First-principles data

a-InGaZnO4 (cooling rate 3 K/ps), In atom (neighbours O at 2.06, 2.18, 2.20, 2.27 and 2.29 Å; nearest metal Zn at 2.92 Å; 2.08 Å from the defect) at an O vacancy (charge +1; the missing O was bonded to 2 In and 1 Ga; nearest metals In at 2.0 Å, Ga at 2.0 Å, In at 2.1 Å, Ga at 3.3 Å and Zn at 3.5 Å)
functional: r²SCAN
remark: a learned potential made the glass; it may ionize in a larger cell; this form is never the stable one in HSE06
s-projected atomic spin population (PAW sphere): 0.028 electrons
p-electron spin moment of the atom within its PAW sphere: 0.022 electrons
d-projected spin population within the atomic PAW sphere: 0.008 electrons